Simulation summary

GW (G0W0 from r2SCAN) gives the (110) surface of NaAgC2 (P4/mmm) (10.5 Å film) a calculated smallest direct gap of 4.227 eV.
DFT (r2SCAN) gives Ag on the Zn site (Ag_Zn) in CaCu₂Zn₂ (I4/mmm, tetragonal) (sublattice concentration 1/10) a substitution energy of 0.33 eV.